non-crystalline SiO2 with an areal fluorine density of 4.1 atoms nm⁻², RuO4 adsorbed, supercell area of 1.45 nm² by ωB97M-V//r²SCAN+rVV10 (remark: not checked against measurements; one patch of a glass that a learned potential made; the slab has a lower form) → ΔE_ads for the molecularly adsorbed state (negative = stable) -0.50 eV